RbCsH2 (R-3m, rhombohedral), neutral rubidium on the cesium site, 28-atom supercell, referenced to the pure elements
functional: DFT-PBE
formation energy: 0.01 eV

Zr2S2SeTe (P3m1, trigonal), neutral sulfur on the tellurium site, 24-atom supercell, referenced to the pure elements
functional: SevenNet-0 (machine-learned potential)
remark: doubtful: it includes the strain energy of another functional's geometry
formation energy: -0.87 eV

A15 Nb3Ge, neutral vacancy on the germanium sublattice, 32-atom simulation cell, Ge-rich chemical potentials
functional: DFT-PBE
formation energy: 4.36 eV

hexagonal FeGe, neutral interstitial carbon atom, 36-atom simulation cell, Ge-rich chemical potentials
functional: DFT-r2SCAN
remark: doubtful: it includes the strain energy of another functional's geometry
formation energy: 3.69 eV

Hg2ZnSeTe2 (Imm2), neutral Se-on-Hg antisite (next to 4 Te), 30-atom cell, from the pure elements
functional: DFT-PBE
remark: doubtful: it includes the strain energy of another functional's geometry
formation energy: 1.67 eV

SiO2 (Pna21, orthorhombic), neutral vacancy on the oxygen sublattice (site 1 of 2), 24-atom simulation cell, O-rich chemical potentials
functional: PW91
remark: doubtful: it includes the strain energy of another functional's geometry
formation energy: 4.91 eV

AlInAsP (Pmm2, orthorhombic), neutral aluminum on the arsenic site, 32-atom supercell, referenced to the pure elements
functional: DFT-r2SCAN
remark: doubtful: it includes the strain energy of another functional's geometry
formation energy: 3.47 eV

hP12-WB2 (P63/mmc, hexagonal), neutral vacancy on the tungsten sublattice, 48-atom simulation cell, B-rich chemical potentials
functional: SevenNet-0 (machine-learned potential)
formation energy: 1.14 eV

Al3InZn2O8 (P1, triclinic), neutral vacancy on the aluminum sublattice (site 1 of 3), 28-atom supercell, referenced to the pure elements
functional: MACE-MPA-0 (machine-learned potential)
formation energy: 11.17 eV

TaMoS3Se (P3m1), neutral Ta vacancy, 24-atom cell, from the pure elements
functional: SevenNet-0 (machine-learned potential)
remark: doubtful: it includes the strain energy of another functional's geometry
formation energy: 2.73 eV

WSnS2TeSe (P3m1, trigonal), neutral tellurium on the tin site, 24-atom supercell, referenced to the pure elements
functional: vdW-DF-cx
remark: doubtful: it includes the strain energy of another functional's geometry
formation energy: 1.01 eV

Sn4S7Se (Pm, monoclinic), neutral tin self-interstitial, 24-atom supercell, referenced to the pure elements
functional: PBE+D3(BJ)
remark: doubtful
formation energy: 0.47 eV

NaLiNb2O6 (R3), neutral Li vacancy, 40-atom cell, from the pure elements
functional: MACE-MPA-0 (machine-learned potential)
formation energy: 4.14 eV

SiGe5N8 (Pm, monoclinic), neutral vacancy on the germanium sublattice (site 2 of 5), 28-atom supercell, referenced to the pure elements
functional: DFT-PBEsol
formation energy: 9.40 eV

NiCdO2 (R-3m, rhombohedral), neutral oxygen self-interstitial, 32-atom supercell, referenced to the pure elements
functional: DFT-PBEsol
formation energy: 1.54 eV

HfSiSe (P4/nmm, tetragonal), neutral vacancy on the selenium sublattice, 24-atom supercell, referenced to the pure elements
functional: optB88-vdW
remark: doubtful: it includes the strain energy of another functional's geometry
formation energy: 3.90 eV